Calculations on the reaction of [SiO2F(OH)]²⁻ with HF in water to give [SiO2F2]²⁻ and H2O with ωB97M-V/SMD//B3LYP-D4 with no outer waters (remark: not checked against measurements, and ωB97M-V/SMD's mean absolute error on binding constants is 8.1 log units) yield a logarithm of the equilibrium constant (log_10 K) at 25 °C of 9.3 and a ΔG° of reaction at 25 °C of -52.9 kJ mol⁻¹.
With PBE0-D3(BJ)/SMD//B3LYP-D4 with 12 explicit outer waters, we obtain for the conversion of [Hf(OH)4(H2O)2] to [Hf(C2H4NO2)(OH)3(H2O)2] in water with uptake of C2H5NO2 and release of H2O (ligand, in any protonation state: acetohydroxamate) (remark: not checked against measurements, and ωB97M-V/SMD's mean absolute error on binding constants is 1.8 log units) a logarithm of the equilibrium constant (log_10 K) at 25 °C of 7.4.
With r2SCAN-D4/SMD//B3LYP-D4 with no outer waters, we obtain for the conversion of [NbO(OH)3(H2O)2] to [NbO(NH2OH)(OH)3(H2O)] in water with uptake of NH2OH and release of H2O (ligand, in any protonation state: hydroxylamine) (remark: not checked against measurements, and ωB97M-V/SMD's mean absolute error on binding constants is 8.1 log units) a logarithm of the equilibrium constant (log_10 K) at 25 °C of 4.2.
With r2SCAN-D4/SMD//B3LYP-D4 with 12 explicit outer waters, we obtain for the aqueous equilibrium [TaO(OH)3(H2O)2] + H3P2O7⁻ + H⁺ ⇌ [Ta(H2P2O7)(OH)3(H2O)] + 2 H2O (ligand, in any protonation state: pyrophosphate) (remark: not checked against measurements, and ωB97M-V/SMD's mean absolute error on binding constants is 1.8 log units; a species often fell apart among outer waters) a logarithm of the equilibrium constant (log_10 K) at 25 °C of 3.8.
With r2SCAN-D4/SMD//B3LYP-D4 with no outer waters, we obtain for the reaction of [SnF4(OH)2]²⁻ with HF in water to give [SnF5(OH)]²⁻ and H2O (remark: not checked against measurements, and ωB97M-V/SMD's mean absolute error on binding constants is 8.1 log units) a logarithm of the equilibrium constant (log_10 K) at 25 °C of 9.2.
Calculations on [HfF(OH)(H2O)5]²⁺(aq) + HF(aq) ⇌ [HfF2(H2O)6]²⁺(aq) with ωB97M-V/SMD//B3LYP-D4 with 12 explicit outer waters plus a DLPNO-CCSD(T) correction found without them (remark: not checked against measurements, and ωB97M-V/SMD's mean absolute error on binding constants is 1.8 log units) yield a logarithm of the equilibrium constant (log_10 K) at 25 °C of 3.7.
Calculations on the aqueous equilibrium [Si(C2O4)(OH)3]⁻ + C2H2O4 ⇌ [Si(C2O4)2(OH)(H2O)]⁻ + H2O (ligand, in any protonation state: oxalate) with ωB97M-V/SMD//B3LYP-D4 with 12 explicit outer waters (remark: not checked against measurements, and ωB97M-V/SMD's mean absolute error on binding constants is 1.8 log units) yield a logarithm of the equilibrium constant (log_10 K) at 25 °C of 3.5 and a ΔG° of reaction at 25 °C of -20.2 kJ mol⁻¹.
Calculations on the aqueous equilibrium [Zr(OH)4(H2O)2] + C6H8O7 ⇌ [Zr(C6H5O7)(OH)(H2O)4] + H2O (ligand, in any protonation state: citrate) with ωB97M-V/SMD//B3LYP-D4 with no outer waters (remark: not checked against measurements, and ωB97M-V/SMD's mean absolute error on binding constants is 8.1 log units) yield a logarithm of the equilibrium constant (log_10 K) at 25 °C of 11.9 and a ΔG° of reaction at 25 °C of -67.9 kJ mol⁻¹.
Calculations on the aqueous equilibrium [SiF3(OH)3]²⁻ + HF ⇌ [SiF4(OH)2]²⁻ + H2O with ωB97M-V/SMD//B3LYP-D4 with no outer waters (remark: not checked against measurements, and ωB97M-V/SMD's mean absolute error on binding constants is 8.1 log units) yield a logarithm of the equilibrium constant (log_10 K) at 25 °C of 12.1 and a ΔG° of reaction at 25 °C of -69.1 kJ mol⁻¹.
With ωB97M-V/SMD//B3LYP-D4 with 12 explicit outer waters plus a DLPNO-CCSD(T) correction found without them, we obtain for the aqueous-phase conversion of [SiO(OH)3]⁻ to [Si(C2H3NO2)(OH)3]⁻ by C2H5NO2 with release of H2O (ligand, in any protonation state: acetohydroxamate) (remark: not checked against measurements, and ωB97M-V/SMD's mean absolute error on binding constants is 1.8 log units) a logarithm of the equilibrium constant (log_10 K) at 25 °C of 2.0.
Calculations on the aqueous-phase conversion of [Sb(OH)4]⁻ to [Sb(H2SiO4)(OH)2(H2O)]⁻ by H4SiO4 with release of H2O (ligand, in any protonation state: silicate) with r2SCAN-D4/SMD//B3LYP-D4 with no outer waters (remark: not checked against measurements, and ωB97M-V/SMD's mean absolute error on binding constants is 8.1 log units) yield a logarithm of the equilibrium constant (log_10 K) at 25 °C of 3.0.
Calculations on the formation of [VO(C6H7O7)(OH)(H2O)]⁺ from [VO2(H2O)4]⁺ and C6H8O7 in water with loss of 3 H2O (ligand, in any protonation state: citrate) with PBE0-D3(BJ)/SMD//B3LYP-D4 with 12 explicit outer waters (remark: not checked against measurements, and ωB97M-V/SMD's mean absolute error on binding constants is 1.8 log units) yield a logarithm of the equilibrium constant (log_10 K) at 25 °C of 4.1.
Calculations on the aqueous-phase conversion of [TeOF3(OH)2]⁻ to [TeOF4(OH)]⁻ by HF with release of H2O with r2SCAN-D4/SMD//B3LYP-D4 with no outer waters (remark: not checked against measurements, and ωB97M-V/SMD's mean absolute error on binding constants is 8.1 log units) yield a logarithm of the equilibrium constant (log_10 K) at 25 °C of 3.8.
Calculations on [Zr(OH)2(H2O)6]²⁺ + C2H8O7P2 = [Zr(C2H6O7P2)(H2O)6]²⁺ + 2 H2O (aqueous) (ligand, in any protonation state: 1-hydroxyethane-1,1-diphosphonate) with LC-ωPBE-D3(BJ)/SMD//B3LYP-D4 with no outer waters (remark: not checked against measurements, and ωB97M-V/SMD's mean absolute error on binding constants is 8.1 log units) yield a logarithm of the equilibrium constant (log_10 K) at 25 °C of 18.5.
With LC-ωPBE-D3(BJ)/SMD//B3LYP-D4 with no outer waters, we obtain for the aqueous-phase conversion of [WF6(OH)]⁻ to [WF7]⁻ by HF with release of H2O (remark: not checked against measurements, and ωB97M-V/SMD's mean absolute error on binding constants is 8.1 log units) a logarithm of the equilibrium constant (log_10 K) at 25 °C of 2.7.
Calculations on the aqueous equilibrium [TeCl3(OH)(H2O)] + Cl⁻ + H⁺ ⇌ [TeCl4(H2O)2] with DLPNO-CCSD(T)/CBS//B3LYP-D4 plus ωB97M-V/SMD solvation with no outer waters and a literature proton hydration energy (remark: not checked against measurements, and ωB97M-V/SMD's mean absolute error on binding constants is 8.1 log units) yield a logarithm of the equilibrium constant (log_10 K) at 25 °C of -0.2.
With ωB97M-V/SMD//B3LYP-D4 with 12 explicit outer waters plus a DLPNO-CCSD(T) correction found without them, we obtain for the ligand exchange [TaO(OH)3(H2O)2] + Cl⁻ + H⁺ ⇌ [TaCl(OH)4(H2O)] + H2O in water (remark: not checked against measurements, and ωB97M-V/SMD's mean absolute error on binding constants is 1.8 log units) a logarithm of the equilibrium constant (log_10 K) at 25 °C of -2.9.
Calculations on the conversion of [TaO(OH)3(H2O)2] to [Ta(H3SiO4)(OH)4(H2O)] in water with uptake of H4SiO4 and release of H2O (ligand, in any protonation state: silicate) with PBE0-D3(BJ)/SMD//B3LYP-D4 with 12 explicit outer waters (remark: not checked against measurements, and ωB97M-V/SMD's mean absolute error on binding constants is 1.8 log units) yield a logarithm of the equilibrium constant (log_10 K) at 25 °C of 3.6.
Calculations on the reaction of [MoO4]²⁻ with C4H6O5 in water to give [MoO2(C4H3O5)(OH)]²⁻ and H2O (ligand, in any protonation state: L-malate) with ωB97M-V/SMD//B3LYP-D4 with no outer waters (remark: not checked against measurements, and ωB97M-V/SMD's mean absolute error on binding constants is 8.1 log units) yield a logarithm of the equilibrium constant (log_10 K) at 25 °C of 10.6 and a ΔG° of reaction at 25 °C of -60.8 kJ mol⁻¹.
With PBE0-D3(BJ)/SMD//B3LYP-D4 with no outer waters, we obtain for the conversion of [Si(OH)4] to [SiF(OH)3] in water with uptake of HF and release of H2O (remark: not checked against measurements, and ωB97M-V/SMD's mean absolute error on binding constants is 8.1 log units) a logarithm of the equilibrium constant (log_10 K) at 25 °C of 6.3.
Calculations on the reaction of [WO4]²⁻ with H2O2 in water to give [WO3(O2)]²⁻ and H2O (ligand, in any protonation state: peroxide) with PBE0-D3(BJ)/SMD//B3LYP-D4 with 12 explicit outer waters (remark: not checked against measurements, and ωB97M-V/SMD's mean absolute error on binding constants is 1.8 log units) yield a logarithm of the equilibrium constant (log_10 K) at 25 °C of 1.0.
With PBE0-D3(BJ)/SMD//B3LYP-D4 with 12 explicit outer waters, we obtain for the aqueous equilibrium [Ti(OH)4(H2O)2] + C2F3O2⁻ + H⁺ ⇌ [TiO(C2F3O2)(OH)(H2O)3] + H2O (ligand, in any protonation state: trifluoroacetate) (remark: not checked against measurements, and ωB97M-V/SMD's mean absolute error on binding constants is 1.8 log units) a logarithm of the equilibrium constant (log_10 K) at 25 °C of 6.7.
Calculations on the conversion of [SiF(OH)3] to [SiF2(OH)2] in water with uptake of HF and release of H2O with ωB97M-V/SMD//B3LYP-D4 with no outer waters (remark: not checked against measurements, and ωB97M-V/SMD's mean absolute error on binding constants is 8.1 log units) yield a logarithm of the equilibrium constant (log_10 K) at 25 °C of 4.7 and a ΔG° of reaction at 25 °C of -27.1 kJ mol⁻¹.
With PBE0-D3(BJ)/SMD//B3LYP-D4 with no outer waters, we obtain for the conversion of [TaO(OH)3(H2O)2] to [TaO(C4H5O4)(OH)2(H2O)2] in water with uptake of C4H6O4 and release of H2O (ligand, in any protonation state: succinate) (remark: not checked against measurements, and ωB97M-V/SMD's mean absolute error on binding constants is 8.1 log units) a logarithm of the equilibrium constant (log_10 K) at 25 °C of 4.5.